Mg2RhGa3 (P63/mmc) / DFT-r2SCAN / V$_{zz}$ at the Mg nucleus 0.77 ×10²¹ V/m² / EFG asymmetry (Mg) 0.00 / absolute value of the nuclear quadrupole coupling constant of magnesium 3.68 MHz / highest NQR transition frequency for Mg 1.11 MHz / V$_{zz}$ at the Rh nucleus -2.43 ×10²¹ V/m² / EFG asymmetry (Rh) 0.00
RbRhIO$_6$ (P312) / DFT-r2SCAN / nearest-neighbour I–O distance 1.91 Å / nearest-neighbour Rh–O distance 1.99 Å / nearest-neighbour Rb–O distance 2.88 Å
MgCu$_2$Zn$_2$ (R$\bar{3}$m) / DFT-r2SCAN / σ$_{abs}$/V for a small spherical nanoparticle in water at λ = 400–700 nm 15 μm²/μm³ / σ$_{abs}$/V for a small spherical nanoparticle in water at λ = 700–1350 nm 4.1 μm²/μm³
LiMnOsO$_6$ (C2) / DFT-r2SCAN / ΔE$_f$ -1.49 eV atom⁻¹
CaSc$_2$TiO$_6$ (R3) / r²SCAN with spin–orbit coupling / VB spin splitting 0.00 meV / conduction-electron spin splitting 12 meV
AgVCl$_5$ (C2/c) / DFT-HSE06 / calculated smallest valence-to-conduction band separation at the same k-point 1.68 eV
Sc$_2$Pt$_2$Ag (P4/mbm) / DFT-r2SCAN / average net Bader charge per Sc atom 1.68 e / average net Bader charge per Pt atom -1.54 e / average net Bader charge per Ag atom -0.29 e
KIn(C2O4)2·4H2O (I41/a) / r²SCAN with spin–orbit coupling / VB spin splitting 0.00 meV / spin-splitting parameter α of the valence band 0.00 eV Å / conduction-electron spin splitting 0.00 meV / spin-splitting strength α in the conduction band 0.00 eV Å